Calculated properties

Within r2SCAN+rVV10, K4SiSe4 (P4_2/nmc) is found to have a density of 2.95 g/cm³, an energy above competing phases of 20 meV/atom and a cohesive energy of 3.40 eV/atom.
Within DFT-PBEsol, Ca32Ti7MoN32 (P1) is found to have a density of 3.23 g/cm³, an energy above competing phases of 7 meV/atom and a states at Fermi level of 0.12 per eV per atom.
Within DFT (r2SCAN), Y2ReC2 (Pnma) is found to have a density of 7.75 g/cm³, an energy above competing phases of -52 meV/atom, a cohesive energy of 6.72 eV/atom and a states at Fermi level of 0.38 per eV per atom.
Within DFT (r2SCAN), Cs5AuBi2 (R-3m) is found to have a density of 5.54 g/cm³, an energy above competing phases of -22 meV/atom and a cohesive energy of 1.97 eV/atom.
YCu4Al8 (I4/mmm) was studied in DFT (r2SCAN), where its density equals 4.77 g/cm³, its energy above competing phases equals -7 meV/atom, its cohesive energy equals 4.07 eV/atom and its states at Fermi level equals 0.25 per eV per atom.
Ti6ON2 (P-31m) was studied in DFT (r2SCAN), where its density equals 4.99 g/cm³, its energy above competing phases equals 15 meV/atom, its cohesive energy equals 6.12 eV/atom and its states at Fermi level equals 0.67 per eV per atom.
Within DFT (r2SCAN), Rb3Au7 (Cmmm) is found to have a density of 9.86 g/cm³, an energy above competing phases of -23 meV/atom, a cohesive energy of 2.91 eV/atom and a states at Fermi level of 0.21 per eV per atom.
VMo5 (Cmmm) was studied in DFT (r2SCAN), where its density equals 9.65 g/cm³, its energy above competing phases equals -2 meV/atom, its cohesive energy equals 5.55 eV/atom and its states at Fermi level equals 0.48 per eV per atom.
Within DFT (r2SCAN), TiTa6Mo5 (Cmmm) is found to have a density of 13.32 g/cm³, an energy above competing phases of 19 meV/atom, a cohesive energy of 6.87 eV/atom and a states at Fermi level of 0.91 per eV per atom.
MgPd4Au4 (I4/mmm) was studied in DFT (r2SCAN), where its density equals 14.16 g/cm³, its energy above competing phases equals 9 meV/atom, its cohesive energy equals 3.82 eV/atom and its states at Fermi level equals 0.32 per eV per atom.
Within DFT (r2SCAN), Ga7AlO12 (P-1) is found to have a density of 5.68 g/cm³, an energy above competing phases of 2 meV/atom and a cohesive energy of 5.12 eV/atom.
DyScPtCu (Pmc2_1) was studied in DFT (r2SCAN), where its density equals 9.74 g/cm³, its energy above competing phases equals 39 meV/atom and its states at Fermi level equals 0.62 per eV per atom.
Within DFT (r2SCAN), CaSiP2 (P4_12_12) is found to have a density of 2.55 g/cm³, an energy above competing phases of 14 meV/atom and a cohesive energy of 4.19 eV/atom.
Within DFT (r2SCAN), double perovskite Sr2CoTeO6 is found to have a density of 6.06 g/cm³, an energy above competing phases of 11 meV/atom and a cohesive energy of 4.90 eV/atom.
YAlO3 (Pnma) was studied in DFT (r2SCAN), where its density equals 5.35 g/cm³, its energy above competing phases equals -2 meV/atom and its cohesive energy equals 6.88 eV/atom. As measured, it has a density of 5.35 g/cm³ (orthorhombic, single crystal, undoped).
PbCd16Zn15Se32 (I-4m2) was studied in hybrid DFT (HSE06), where its density equals 5.42 g/cm³ and its energy above competing phases equals 26 meV/atom.